crystal; space group; system; theory; remark; result
BiMnMg14; P-6m2, #187; Vac_Mg^{×} defect (next to 12 Mg), 32-atom simulation cell; PBEsol+DMFT; -; "largest local d moment surviving at long times in the paramagnet 3.590 μB; highest instantaneous on-site magnetic moment of the d electrons 3.683 μB"
NiCo6Rh; P4/mmm, #123; -; PBEsol+DMFT; -; "largest local d moment surviving at long times in the paramagnet 0.835 μB; highest instantaneous on-site magnetic moment of the d electrons 1.635 μB; quasiparticle mass renormalization 2.191"
Co5Nb; F-43m, #216; -; PBEsol+DMFT; -; "largest local d moment surviving at long times in the paramagnet 1.380 μB; highest instantaneous on-site magnetic moment of the d electrons 1.781 μB"
Ba2Mn2As2N; C2/m; -; PBEsol+DMFT; -; "largest local d moment surviving at long times in the paramagnet 1.713 μB; highest instantaneous on-site magnetic moment of the d electrons 2.582 μB; quasiparticle mass renormalization 3.055"
CoVGe; Pnma, #62; (010) face, 3.6 Å thick layer; PBEsol+DMFT; -; "largest local d moment surviving at long times in the paramagnet 0.498 μB; highest instantaneous on-site magnetic moment of the d electrons 2.009 μB; quasiparticle mass renormalization 1.454"
CuCo3Nb2; R-3m, #166; -; PBEsol+DMFT; -; "largest local d moment surviving at long times in the paramagnet 0.310 μB; highest instantaneous on-site magnetic moment of the d electrons 1.766 μB"
Sn2Co3Ti2; R3m, #160; Al_Co defect (site 2 of 3), 1 out of 12; PBEsol+DMFT; -; "largest local d moment surviving at long times in the paramagnet 0.864 μB; highest instantaneous on-site magnetic moment of the d electrons 1.635 μB"
TaRh4Al5; P4/mmm; Co substituting for Al (site 1 of 3), 1 in 20; PBEsol+DMFT; -; "largest local d moment surviving at long times in the paramagnet 1.874 μB; highest instantaneous on-site magnetic moment of the d electrons 1.964 μB"
CrSc2SbO8; Cmmm, #65; -; PBEsol+DMFT; -; "largest local d moment surviving at long times in the paramagnet 1.122 μB; highest instantaneous on-site magnetic moment of the d electrons 1.856 μB"
B2 CoAl; Pm-3m; In substituting for Al, 1 in 16; PBEsol+DMFT; -; "largest local d moment surviving at long times in the paramagnet 0.161 μB; highest instantaneous on-site magnetic moment of the d electrons 1.324 μB"
CoCrGe; P63/mmc, #194; Ga_Ge defect, 1 out of 12; PBEsol+DMFT; -; "largest local d moment surviving at long times in the paramagnet 2.204 μB; highest instantaneous on-site magnetic moment of the d electrons 2.817 μB"
Rh2Ni3; -; (001) film, about 13 Å thick ({110} on the underlying cubic axes), with Pt for the outermost Ni; PBEsol+DMFT; -; "largest local d moment surviving at long times in the paramagnet 0.249 μB; highest instantaneous on-site magnetic moment of the d electrons 1.298 μB; quasiparticle mass renormalization 1.465"
GaCo2Ir2Mn2Si; P-4m2, #115; -; PBEsol+DMFT; -; "largest local d moment surviving at long times in the paramagnet 3.626 μB; highest instantaneous on-site magnetic moment of the d electrons 3.776 μB"
GaCo2Ge; Fm-3m, #225; -; PBEsol+DMFT; -; "largest local d moment surviving at long times in the paramagnet 0.341 μB; highest instantaneous on-site magnetic moment of the d electrons 1.370 μB; quasiparticle mass renormalization 1.648"
CoIr; P-6m2, #187; (11-20) face, 5.3 Å thick layer; PBEsol+DMFT; -; "largest local d moment surviving at long times in the paramagnet 1.538 μB; highest instantaneous on-site magnetic moment of the d electrons 1.887 μB; quasiparticle mass renormalization 3.275"
FeMnB2; Amm2, #38; -; PBEsol+DMFT; -; "largest local d moment surviving at long times in the paramagnet 1.465 μB; highest instantaneous on-site magnetic moment of the d electrons 2.340 μB"
Mn8Os2SiGe; C2/m; -; PBEsol+DMFT; -; "largest local d moment surviving at long times in the paramagnet 3.127 μB; highest instantaneous on-site magnetic moment of the d electrons 3.398 μB"
Co7Ag5Cu2; P3m1; -; PBEsol+DMFT; -; "largest local d moment surviving at long times in the paramagnet 1.489 μB; highest instantaneous on-site magnetic moment of the d electrons 1.821 μB"
Ga4CuCo5; P4/mmm, #123; -; PBEsol+DMFT; -; "largest local d moment surviving at long times in the paramagnet 0.415 μB; highest instantaneous on-site magnetic moment of the d electrons 1.452 μB; quasiparticle mass renormalization 1.678"
BeRu2Cr; Fm-3m, #225; -; PBEsol+DMFT; -; "largest local d moment surviving at long times in the paramagnet 0.234 μB; highest instantaneous on-site magnetic moment of the d electrons 1.911 μB; quasiparticle mass renormalization 1.234"
FePS; P21/c, #14; Si_P defect, with 25% silicon; PBEsol+DMFT; -; "largest local d moment surviving at long times in the paramagnet 0.580 μB; highest instantaneous on-site magnetic moment of the d electrons 1.770 μB"
Pt2FeW; I4/mmm, #139; (100) face, 3.8 Å thick layer; PBEsol+DMFT; -; "largest local d moment surviving at long times in the paramagnet 2.383 μB; highest instantaneous on-site magnetic moment of the d electrons 2.673 μB"
ordered Fe3Sn0.5Si0.5; P4/mmm, #123; Mn_Fe defect (8-fold site), 1 out of 24; PBEsol+DMFT; -; "largest local d moment surviving at long times in the paramagnet 2.555 μB; highest instantaneous on-site magnetic moment of the d electrons 2.939 μB"
IrFe5; P4/mmm, #123; (101) face, 8.0 Å thick layer; PBEsol+DMFT; -; "largest local d moment surviving at long times in the paramagnet 2.760 μB; highest instantaneous on-site magnetic moment of the d electrons 2.910 μB"
NbCa6O8; I4/mmm, #139; -; PBEsol+DMFT; -; "largest local d moment surviving at long times in the paramagnet 0.868 μB; highest instantaneous on-site magnetic moment of the d electrons 1.474 μB"
V2TiBaO8; P-3m1, #164; S_O defect (1-fold site), 1 out of 24; PBEsol+DMFT; -; "largest local d moment surviving at long times in the paramagnet 0.000 μB; highest instantaneous on-site magnetic moment of the d electrons 1.534 μB"
MnRb2Se2; Ibam, #72; -; PBEsol+DMFT; not the ground state; "largest local d moment surviving at long times in the paramagnet 4.791 μB; highest instantaneous on-site magnetic moment of the d electrons 4.813 μB"
Cu3O2F2; P21/c; -; PBEsol+DMFT; -; "largest local d moment surviving at long times in the paramagnet 0.900 μB; highest instantaneous on-site magnetic moment of the d electrons 0.960 μB"
L12 PtFe3; Pm-3m, #221; -; PBEsol+DMFT; -; "largest local d moment surviving at long times in the paramagnet 1.916 μB; highest instantaneous on-site magnetic moment of the d electrons 2.464 μB"
gray tin (Sn); -; Nb_Sn defect, with 12.5% niobium; PBEsol+DMFT; -; "largest local d moment surviving at long times in the paramagnet 0.889 μB; highest instantaneous on-site magnetic moment of the d electrons 2.027 μB"
MnAu2Ag; I-4m2; (100) surface, 6.0 Å film; PBEsol+DMFT; -; "largest local d moment surviving at long times in the paramagnet 4.034 μB; highest instantaneous on-site magnetic moment of the d electrons 4.084 μB"
InTi2N; R3m, #160; O_N defect, 1 out of 7; PBEsol+DMFT; -; "largest local d moment surviving at long times in the paramagnet 0.137 μB; highest instantaneous on-site magnetic moment of the d electrons 1.580 μB"